First-principles data

fluorinated monoclinic HfO2(-111), with 18.3 F per nm², Hf atom (bonded to 4 N, and to F of the surface) of intact adsorbed Hf(NEtMe)4, coverage 0.76 per nm²
functional: r2SCAN+rVV10
remark: the surface is metastable, as it has a lower form; a bond of the surface opens
shortest Hf–N bond length: 2.00 Å
longest Hf–N bond: 2.38 Å
Hf–F bond length to the surface: 2.38 Å
height h above the top non-H atom of the adsorbate-free slab: 2.8 Å